{"compound": "MgSiO3 ilmenite", "method": "G0W0@r²SCAN", "calculated least direct gap by G0W0 with spin-orbit coupling [eV]": 9.81, "calculated excess of the least direct gap over the band gap by G0W0 with spin-orbit coupling [eV]": 0.11}
{"compound": "changchengite (BiIrS)", "method": "G0W0@r²SCAN (with r²SCAN's spin-orbit coupling added)", "calculated least direct gap by G0W0 with spin-orbit coupling [eV]": 1.38, "calculated excess of the least direct gap over the band gap by G0W0 with spin-orbit coupling [eV]": 0.29}
{"compound": "InNb3O9", "space_group": "P21", "method": "G0W0@r²SCAN (with r²SCAN's spin-orbit coupling added)", "calculated least direct gap by G0W0 with spin-orbit coupling [eV]": 4.55, "calculated excess of the least direct gap over the band gap by G0W0 with spin-orbit coupling [eV]": 0.15}
{"compound": "anti-K2NiF4-type Ca4Sb2O", "method": "G0W0@r²SCAN (with r²SCAN's spin-orbit coupling added)", "calculated least direct gap by G0W0 with spin-orbit coupling [eV]": 2.19, "calculated excess of the least direct gap over the band gap by G0W0 with spin-orbit coupling [eV]": 0.24}